Simulation summary

Task: estimate the DFT-r2SCAN result for Cu5Pd3 (space group Im-3m) (remark: the crystal is unstable).
Answer: negative of the reaction energy (−ΔE_r) with solid S 0.82 eV per S atom